Computed values

The reaction O-H* + GaCl3 → O-GaCl2* + HCl (first ligand exchange) on OH-terminated α-cristobalite SiO2(101) with 4.9 OH nm⁻² as single silanols (periodic cell with a 1.63 nm² cross section) was studied in rev-vdW-DF2//r²SCAN+rVV10 (remark: r2SCAN+rVV10 missed its lab check on barriers), where its activation energy from the adsorbed state equals 0.78 eV, its E(TS) − E(separated reactants) equals -0.35 eV and its Ea,rev (from adsorbed products) equals 0.40 eV.